## monoclinic IrTeI [C2/m, No. 12]
r2SCAN+rVV10 results
theoretical smallest direct gap: 1.09 eV

## ScCoSn [P63/mmc]
r²SCAN results
theoretical energy gap: 0.00 eV